{"formula": "Co3 Cu5", "sg": "P-6m2", "xc": "AM05", "density of states within about 0.2 eV of the Fermi energy [states/eV per atom]": 1.340, "near-EF spin polarization [%]": -76.35, "largest on-site spin moment [μ_B]": 1.650}
{"formula": "Hf1 N3 Ti1 Zr1", "sg": "C2/m", "case": "-0.5% biaxial strain in the (001) plane", "xc": "TPSS", "calculated bandgap [eV]": 0.00}
{"formula": "Co2 Fe1 Ni1", "sg": "P3m1", "xc": "DFT (PBE)", "ΔHf [eV atom⁻¹]": 0.02}
{"formula": "InBr (indium monobromide)", "case": "two-dimensional (2D) nanosheet", "xc": "DFT-LDA", "electron affinity χ [eV]": 2.95}
{"formula": "Ge3 Hf3 N8", "sg": "P-6", "case": "-3% biaxial strain in the (0001) plane", "xc": "TPSS", "harmonic mean of the directional hole effective masses [m₀]": 1.512}
{"formula": "Ag1 I2 In1", "sg": "I4/mcm", "case": "-1% biaxial strain in the (110) plane", "xc": "r2SCAN meta-GGA", "cell parameter a [Å]": 8.406, "cell length c [Å]": 7.595, "density [g/cm³]": 5.899, "average nearest-neighbour interatomic distance [Å]": 3.054, "d_min(In–first shell) [Å]": 3.600, "longest In bond length in the first coordination shell [Å]": 4.203}
{"formula": "Cl12 Cs4 Ga1 Ta1", "sg": "R-3m", "xc": "SevenNet-0 (machine-learned potential)", "remark": "without LO-TO splitting", "maximum zone-center phonon frequency (no LO-TO splitting) [cm⁻¹]": 337}
{"formula": "Co3 Ni2 Si10", "sg": "R-3m", "case": "-2.4% biaxial strain in the (11-20) plane", "xc": "GFN1-xTB (tight binding)", "strain energy [meV/atom]": 9.816, "average in-plane stress (tensile positive) [GPa]": -5.067}